Computed values

* Al at the Σ17 (410)[001] symmetric tilt grain boundary in fcc Cu, substituting for Cu 2.7 Å from the boundary plane, one solute atom per 0.79 nm²: r2SCAN (remark: this method missed its lab check) ΔE_seg (bulk Cu substitutional reference, negative = exothermic segregation) 0.01 eV